Within GGA-PBEsol, a two-dimensional crystal of CdGeBrCl5 (remark: doubtful: the cell and its end members may not have kept one structure) is found to have an E_mix (reference: CdGeBr6 and CdGeCl6 sheets of the same type) of 1.041 meV atom⁻¹.